Calculated properties

| crystal | space group | theory | remark | highest optical phonon frequency at Γ [1/cm] |
|---|---|---|---|---|
| CdHg2SeTe2 | Imm2 | DFT (PBEsol) | without LO-TO splitting | 167 |
| LaTa₂Ru₃ | P4/mmm, No. 123 | DFT (PBEsol) | without LO-TO splitting | 221 |
| Nb₅Mo₄ | I4/mmm, No. 139 | DFT (PBEsol) | without LO-TO splitting | 245 |
| RuCuAl₂ | Fm3̄m, No. 225 | DFT (PBEsol) | without LO-TO splitting | 325 |
| Fe₃GaAl₂ | P4/mmm, No. 123 | PET-OMat-S (machine-learned potential) | without LO-TO splitting | 329 |
| VRuRhZn | F-43m | DFT (PBEsol) | without LO-TO splitting | 238 |
| Cd6S2Se3Te | P31m | Stillinger-Weber (force field) | without LO-TO splitting | 356 |
| La₃Cu | Imm2, No. 44 | PET-MAD-S 1.6 (machine-learned potential) | without LO-TO splitting | 127 |
| ZrCo₄P₂ | P4₂/mnm, No. 136 | DFT (PBEsol) | without LO-TO splitting | 414 |
| CoNi2Cu5 | R3m | EAM (force field) | without LO-TO splitting | 301 |
| Ti₅MoCu₂ | I4/mmm, No. 139 | PET-MAD-S 1.6 (machine-learned potential) | without LO-TO splitting | 273 |
| Au6AgIn2 | P42/mnm | DFT (r2SCAN) | without LO-TO splitting | 140 |
| Ta6W5Mo | Immm | DFT (PBEsol) | without LO-TO splitting | 224 |
| Y₆Rh₅Ga | Immm, No. 71 | MACE-MPA-0 (machine-learned potential) | without LO-TO splitting | 174 |
| MgLa3Al2 | P-3m1 | PET-OMat-S (machine-learned potential) | without LO-TO splitting | 222 |
| Ta₂Rh₃ | Fdd2, No. 43 | PET-OMat-S (machine-learned potential) | without LO-TO splitting | 240 |
| SrAl₂TiO₆ | C2/c, No. 15 | DFT (PBEsol) | without LO-TO splitting | 849 |
| Au₂Ag₃In₂ | C2/m, No. 12 | DFT (PBEsol) | without LO-TO splitting | 153 |
| Nb₆NiCu | I4/mmm, No. 139 | DFT (PBEsol) | without LO-TO splitting | 236 |
| CaLaInGa | F-43m | DFT (PBEsol) | without LO-TO splitting | 169 |
| Zr2In | P63/mmc | DFT (PBEsol) | without LO-TO splitting | 207 |
| RbCl₂F | P4/mmm, No. 123 | DFT (PBEsol) | without LO-TO splitting | 447 |
| NbRuNiAl | F4̄3m, No. 216 | SG4 | without LO-TO splitting | 303 |
| ZrSnS₃Se | Pmn2₁, No. 31 | rVV10 | without LO-TO splitting | 319 |
| In2Ga2As3Sb | Cm | SevenNet-l3i5 (machine-learned potential) | without LO-TO splitting | 206 |
| In2Ga2SSe3 | Pm | rev-vdW-DF2 | without LO-TO splitting | 288 |
| CrTaC₂ | P4/mmm, No. 123 | MACE-MPA-0 (machine-learned potential) | without LO-TO splitting | 507 |
| Li4SrBi2 | R-3m | DFT (PBEsol) | without LO-TO splitting | 367 |
| CaMnRhP₂ | I4̄m2, No. 119 | PET-OMat-S (machine-learned potential) | without LO-TO splitting | 369 |
| Zr4C2SbS | P-6m2 | DFT (PBEsol) | without LO-TO splitting | 572 |
| SrNiH6 | R-3m | DFT (PBEsol) | without LO-TO splitting | 1991 |
| MnAlB | C2/m, No. 12 | DFT (PBEsol) | without LO-TO splitting | 964 |